DFT results

When substitutional C on the N site (C<sub>N</sub>) in w-BN (1 in 18) is calculated with PW91 (remark: doubtful: it includes the strain energy of another functional's geometry), the substitution energy is 4.23 eV.

We ran MACE-MPA-0 (machine-learned potential) on substitutional C on the As site (C<sub>As</sub>) (site 4 of 4) in AlAs<sub>6</sub>Ga<sub>5</sub> in R3 (1 in 12) and found that its substitution energy is 2.49 eV.

We ran SevenNet-0+D3(BJ) (machine-learned potential) on substitutional Sb on the Te site (Sb<sub>Te</sub>) (next to 3 Ga) in GaInSeTe in P3m1 (1 in 8) and found that its substitution energy is 0.72 eV.

When substitutional Y on the Zr site (Y<sub>Zr</sub>) in HfO<sub>4</sub>Zr in Pmmn (1 in 8) is calculated with GGA-PBEsol, the substitution energy is 2.39 eV.